Formula; Symmetry; Case; Method; Result
SnLiCo₂; Fm3̄m; keeping the Co₂FeSn lattice; r²SCAN+SOC; magnetic moment per atom 0.00 μB per atom
ZrY₂P₃; Fmmm; -; HISS; density of states within about 0.4 eV of the Fermi energy 0.216 states/eV per atom
InLiNa₂Br₂Cl₄; P1; +1.6% [100] uniaxial strain; GGA-PBEsol; mean atomic volume 26.6 Å^3/atom
Cr2W; Fmmm; -; r²SCAN; "a-axis lattice constant 4.186 Å; lattice parameter b 4.192 Å; unit cell dimension c 8.860 Å; theoretical density 12.30 g/cm³; mean NN distance 2.536 Å; mean separation ⟨d⟩ between chromium and its 8 closest neighbors 2.550 Å"
GePbC₃; R3̄m; -; rev-vdW-DF2; mean atomic volume 13.8 Å^3/atom
BiZn₃Sr₃As₂H₃; R3; pressurized to 2.5 GPa; mBEEF; mean atomic volume 19.4 Å^3/atom
NbCoP; P-62m; -; SOGGA; ΔEf -0.99 eV per atom
AlZn₂V; C2/m; -; HSE; "density of states within about 0.4 eV of the Fermi energy 0.231 states/eV per atom; highest phonon frequency at q = 0 for the cell used in the calculation 340.3 cm^-1"